First-principles data

r2SCAN+rVV10 run on VCuTlCsTe4 (space group Cc) finished: density = 5.95 g/cm³, cohesive energy = 3.29 eV/atom